Simulation summary

1. a-Se-Sb (45 at.% Sb, balance Se): r2SCAN (remark: a learned potential made the glass) static dielectric constant ε0 25.497